Calculated properties

When interstitial S at the asymmetric 52.2° grain boundary (3 -4 0)/(2 -11 10) (Σ75) in fcc Cu (site ranked 57 of 62 from the most stable by a learned potential, 1.04 solute atoms per nm²) is calculated with r2SCAN meta-GGA (remark: not checked against measurements; it moved off that site as it relaxed; may depend on the cell's size), the impurity segregation energy from the most stable site in the copper bulk (negative if the impurity is bound) is -0.94 eV. We ran PBEsol at r2SCAN's lattice on the H_i-O_i complex in α-Al2O3 (R-3c, no. 167) (charge -1, C1 symmetry, local vibrational mode: the 3rd highest of 5, shared by the defect's O and H) and found that its vibrational wavenumber in the harmonic approximation using a cell with 80 sites and a single k point is 1054 1/cm.